ordered Hf<sub>0.5</sub>Zr<sub>0.5</sub>N (space group P3m1, #156) was studied in DFT-PBEsol, where its density of states within about 0.4 eV of the Fermi energy equals 0.250 states/eV per atom.
Within PBE+D3(BJ), neutral interstitial Te (Te<sub>i</sub>) in SnTiS<sub>3</sub>Te (space group P3m1, #156) (24-atom cell) is found to have a density of states within about 0.4 eV of the Fermi energy of 0.368 states/eV per atom.